Calculated properties

Ga2PdPt3Y2 (P3m1, No. 156) / r2SCAN / heat of formation -1.10 eV/atom
IrPdGe (P6_3mc, No. 186) / PET-OMat-S (machine-learned potential) / shear modulus (VRH average) 46.56 GPa / Young's modulus (Voigt–Reuss–Hill average) 128.0 GPa / elastic tensor component C11 288.9 GPa / elastic tensor component C12 191.9 GPa / elastic tensor component C13 134.7 GPa / elastic tensor component C33 159.6 GPa
AlPt3 (P-6m2, No. 187) / WC / density of electronic states g(E) within roughly 0.2 eV on either side of the Fermi level 0.493 states/eV per atom
ScAuFr2Br2Cl4 (I4/mmm, No. 139) / PET-MAD-S 1.6 (machine-learned potential) / heat of formation -1.90 eV/atom
Al3P2As (Imm2, No. 44), +1% (100) biaxial strain / HSE06 / computed minimum direct band gap 2.217 eV
CdMgO2 (Pmmn, No. 59) / PBEsol+D3(BJ) / computed minimum direct band gap 1.566 eV
Ta3B4 (Immm, No. 71) / HSE03 / computed energy band gap 0.00 eV
CoPdSi2 (P2_1, No. 4) / mBEEF / density of electronic states g(E) within roughly 0.2 eV on either side of the Fermi level 0.405 states/eV per atom
MoSTe (R3m, No. 160), biaxially strained by +2% in the (0001) plane, cell otherwise fixed / LDA / computed minimum direct band gap 1.230 eV
wurtzite MgTe (P63mc), -2% uniaxial strain along [11-20] / LDA / computed minimum direct band gap 2.371 eV [experiment: unstrained MgTe (β, wurtzite, P63mc): band gap = 3.49 eV (direct)]
Ga3NPAs (P3m1, No. 156) / PET-OMat-S (machine-learned potential) / shear modulus (VRH average) 43.35 GPa / Young's modulus (Voigt–Reuss–Hill average) 110.0 GPa / elastic tensor component C11 133.1 GPa / elastic tensor component C12 50.67 GPa / elastic tensor component C13 41.92 GPa / elastic tensor component C33 179.8 GPa
CuBTeSe (Cc, No. 9) / PBEsol+U / wavenumber of the lowest-lying optical phonon at the Brillouin zone centre (negative if imaginary) 68.67 1/cm / average ε∞ 9.876 / long-wavelength index of refraction (isotropic average) 3.143
Lu2O2Te (P-3m1, No. 164), lattice parameters set to Lu2O2Se values / PBEsol (remark: doubtful) / ε(0) 13.2
PbB2HfSe6 (R-3) / MACE-MPA-0 (machine-learned potential) / bulk modulus B 42 GPa
Zr2Mg3 (R-3m, No. 166) / r2SCAN+SOC / density of electronic states g(E) within roughly 0.2 eV on either side of the Fermi level 0.652 states/eV per atom
MgZr3 (Pmmm, No. 47) / HSE06 / elastic-constant Debye temperature TD 304.5 K